- a-SiO2 (4.1 OH/nm²), reaction [C2H2N3]* + Hf(NMe2)4 → NMe2* + [C2H2N3]Hf(NMe2)3 (Hf(NMe2)4 = tetrakis(dimethylamido)hafnium) at a full inhibitor layer of 1,2,4-triazole (bound by triazole + OH* → C2H2N3* + H2O; 3.4 per nm²), less one molecule per cell,, lateral cell area 1.45 nm², under 10 Pa of gas: transition-state theory on ωB97M-V//r²SCAN+rVV10 (remark: not checked against measurements; one patch of a glass that a learned potential made; the slab has a lower form; with estimated vibrations) log10 of the surface reaction rate constant relative to the adsorbed state, k in s⁻¹, T = 250 °C 9.7